First-principles data

Formula; Symmetry; System; experiment; Theory; Result
NaMg2GaS4; I-42m; -; -; HSE06; computed energy gap 4.18 eV
Cs4PtCN2; Cm; -; -; r2SCAN; mean atomic volume 31.7 Å^3/atom
pseudobrookite cobalt dititanate; -; -; -; r2SCAN+U; "ρ_calc 4.24 g/cm^3; ΔE vs. competing phases -5 meV per atom"
LaBe₂H₇; Cm; -; -; r2SCAN; net spin moment 0.00 μB per atom
K₂AuBi; Cmcm; -; -; r2SCAN+rVV10; "ρ_calc 5.87 g/cm^3; ΔE vs. competing phases -36 meV per atom; cohesion energy 2.54 eV per atom"
Mn₃FeB₄; Pm; -; -; r2SCAN; formation energy -0.42 eV per atom
CrSiS₃; R3̄; -; -; PBE; net spin moment 0.00 μB per atom
SrRhPdHg; R3m; -; -; r2SCAN; formation energy -0.43 eV per atom
TaN; P6/mmm; -; -; PBE; net spin moment 0.00 μB per atom
YRhB; P63/mmc; -; -; r2SCAN; mean atomic volume 16.2 Å^3/atom
tetragonal thallium monoselenide; -; -; density 8.2 g/cm³ (tetragonal); r2SCAN+rVV10; "ρ_calc 8.32 g/cm^3; ΔE vs. competing phases -26 meV per atom; cohesion energy 2.90 eV per atom"
NiFeCrO₄; Imma; -; -; PBE; mean atomic volume 10.3 Å^3/atom
CsAlTe2; C2/c; -; -; PBE; "ρ_calc 3.95 g/cm^3; ΔE vs. competing phases -89 meV per atom; cohesion energy 3.10 eV per atom"
LaPt3Ga2; P6/mmm; -; -; r2SCAN; net spin moment 0.00 μB per atom
C₃HS₂Cl₃; P1̄; -; -; r2SCAN+D4; mean atomic volume 19.1 Å^3/atom
L12 La3In; Pm-3m; -; -; r2SCAN; net spin moment 0.24 μB per atom
Fe₃VO₆; C2/m; -; -; r2SCAN+U; "ρ_calc 4.77 g/cm^3; ΔE vs. competing phases 38 meV per atom"
Ag2HgBr4; Cmmm; -; -; PBEsol; "Debye average elastic wave velocity (vm) 1.35 km/s; fastest elastic wave speed in any crystal direction 2.73 km/s; speed of the slowest acoustic mode in its slowest direction 1.08 km/s; acoustic impedance Z (polycrystal) 17.5 MRayl; Cahill's glass limit of the phonon thermal conductivity at room temperature 0.31 W/(m·K)"
PmCo₅; P6/mmm; -; -; r2SCAN; "ρ_calc 8.58 g/cm^3; ΔE vs. competing phases 7 meV per atom; total DOS at the Fermi energy 0.91 per eV per atom"
Tl₂ZnSiTe₄; I4̄2m; -; -; r2SCAN+rVV10; net spin moment 0.00 μB per atom
Co₂AsO₃(AsO₄); R3; NM calculation; -; r2SCAN+U; ρ_calc 4.63 g/cm^3
KLiFeSe₂; I4̄m2; -; -; r2SCAN; computed minimum vertical gap between the valence and conduction bands 0.60 eV
Cu₂ZnGeTe₄; I4̄2m; -; -; HSE06; computed minimum vertical gap between the valence and conduction bands 0.50 eV
full-Heusler Ni₂ZrSn; -; -; -; r2SCAN; "G 54 GPa; Young's modulus of elasticity 146 GPa"